Formula, Symmetry, System, Theory, Result
SrGa2Se2S2, Cccm, at 600 K, r2SCAN+rVV10, "median heat-carrier speed in the most thermally conductive direction 1.6 km s⁻¹; median phonon lifetime (heat-carrying modes, κ_max direction) 5.3 ps"
2H-moly disulfide, -, at 600 K, r2SCAN+rVV10, "median v_g (heat carriers, lowest-κ direction) 1.7 km s⁻¹; median relaxation time of heat-carrying phonons along the lowest-κ direction 48 ps"
orthorhombic Cs2ThF6, Immm, at 300 K, DFT-r2SCAN, "median heat-carrier speed in the most thermally conductive direction 1.8 km s⁻¹; median phonon lifetime (heat-carrying modes, κ_max direction) 4.6 ps"
PrYbSe3, Cmcm, at 300 K, r2SCAN+rVV10, "median heat-carrier speed in the most thermally conductive direction 1.4 km s⁻¹; median phonon lifetime (heat-carrying modes, κ_max direction) 8.4 ps"
MnCr2Se4, C2/m, at 300 K, DFT-r2SCAN, "median v_g (heat carriers, lowest-κ direction) 1.4 km s⁻¹; median relaxation time of heat-carrying phonons along the lowest-κ direction 10 ps"
HT-lithium cobalt dioxide, -, at 300 K, r2SCAN+U, "median heat-carrier speed in the most thermally conductive direction 4.4 km s⁻¹; median phonon lifetime (heat-carrying modes, κ_max direction) 5.3 ps"
orthorhombic Sr2ScGaSe5, Cmc21, at 300 K, r2SCAN+rVV10, "median v_g (heat carriers, lowest-κ direction) 1.6 km s⁻¹; median relaxation time of heat-carrying phonons along the lowest-κ direction 18 ps"
ferroelectric barium aluminum oxide, -, at 300 K, DFT-r2SCAN, "median heat-carrier speed in the most thermally conductive direction 1.8 km s⁻¹; median phonon lifetime (heat-carrying modes, κ_max direction) 0.57 ps"
V2Se9, C2/c, at 300 K, r2SCAN+rVV10, "median heat-carrier speed in the most thermally conductive direction 1.6 km s⁻¹; median phonon lifetime (heat-carrying modes, κ_max direction) 9.7 ps"
monoclinic ordered Sc2Te2.5S0.5, C2/m, at 300 K, r2SCAN+rVV10, "median heat-carrier speed in the most thermally conductive direction 1.3 km s⁻¹; median phonon lifetime (heat-carrying modes, κ_max direction) 13 ps"
monoclinic KLiSi2O5, P21, at 300 K, DFT-r2SCAN, "median heat-carrier speed in the most thermally conductive direction 2.2 km s⁻¹; median phonon lifetime (heat-carrying modes, κ_max direction) 1.5 ps"
pseudo-hollandite RbCr5Se8, -, at 600 K, DFT-r2SCAN, "median v_g (heat carriers, lowest-κ direction) 1.3 km s⁻¹; median relaxation time of heat-carrying phonons along the lowest-κ direction 7.3 ps"